formula; symmetry; system; theory; remark; result; experimental value
Mo4N2H; P-3m1; spin-orbit: if heavy; isotropic Eliashberg theory in r2SCAN; -; Tc (isotropic Migdal–Eliashberg) 0.4 K; -
tantalum molybdenum oxide (TaMoO4); P2/c; temperature: 300; r2SCAN+U; -; "r2SCAN+U BTE 4ph share of heat-carrying phonon scattering at room temperature 3.3 %; phonon mean free path at 50% cumulative lattice thermal conductivity at room temperature (BTE, r2SCAN+U) 93.0 nm"; -
wurtzite magnesium sulphide; P63mc; -; r2SCAN+rVV10; -; static relative permittivity 6; MgS (rock salt, Fm-3m): static permittivity = 11
Ti2PoO6; Pbcn; gap: own, wavelength: 589, thickness: 500; r2SCAN with independent particles and r2SCANh's gap, where absorption reaches 1 per μm; by direct transitions alone, 0.13 eV above the indirect gap; optical absorption edge taken at α = 1 μm⁻¹ 3.84 eV; -
WRe3 intermetallic; P63/mmc; -; r2SCAN meta-GGA; -; incompressibility 363 GPa; -
Sr2CuBi intermetallic; Fm-3m; temperature: 300, carriers: electrons, doping: 19; strained cells' stresses (r2SCAN+rVV10); -; longitudinal modulus used as AMSET input 65 GPa; -
Hf2Ta4V7 intermetallic; R-3m; -; r2SCAN meta-GGA; the magnetic order is undecided; "maximum magnetic moment on an individual atom 0.28 μB; saturation magnetic polarisation Js 0.02 T; magnitude of the spin polarisation of the Fermi-level density of states 0.00 %; FM stabilisation energy against the most favourable competing order 3 meV per magnetic atom"; -
magnesia (MgO); P63/mmc; -; r2SCAN meta-GGA; -; computed E_gap 5.4 eV; MgO (Fm-3m): band gap = 7.7 eV (approximate)
lutetium borate (LuBO3); P63/m; (20-21) surface plane; r2SCAN meta-GGA; -; E_surf 1.3 J m⁻²; -
strontium tin telluride (SrSn4Te5); I4; -; r2SCAN+rVV10; -; V/N 33 Å³ per atom; -
potassium barium mercury phosphide (KBaHgP); F-43m; -; a learned potential, on a structure that the potential relaxed and DFT didn't; -; "MLIP-relaxed volume (no DFT relaxation) 29.91 Å³ per atom; energy of formation ΔEf from a machine-learned interatomic potential at the geometry optimized with that potential rather than DFT -0.618 eV atom⁻¹; MLP-predicted formation energy with respect to competing phases for a structure relaxed by the MLP only, without DFT 107 meV atom⁻¹"; -
barium niobium oxide (BaNb3O6); P-62m; spin-orbit: if heavy; r2SCAN with the coupling to phonons; -; Sommerfeld constant from r2SCAN with any spin-orbit coupling correction included 4.80 mJ/(mol K²); -